Computed values

| Compound | Symmetry | Case | Method | Remark | Result |
|---|---|---|---|---|---|
| CoAg2Cu3(10-10) surface | No. 164 | 9.2 Å film | GAM | doubtful: it includes the strain energy of another functional's geometry | surface energy per unit area 1.0 J m⁻² |
| CdGaSbSe | No. 160 | - | DFT-PBEsol | - | lowest ω_opt(Γ) (< 0 if imaginary) 38.35 cm^-1 |